With r²SCAN+rVV10, we obtain for Br-covered GaAs(110) at a coverage of 8.9 Br atoms/nm², starting from the clean surface (1.35 nm² cell) (remark: a rebuilt layer, which a real surface needn't reach; from a provisional projection) a mean ICOHP per Br-Ga bond, added Br with 2 Ga neighbors of -4.04 eV and an ICOBI bond index of the Br–Ga bonds, averaged over added Br with Ga coordination number 2 of 0.61.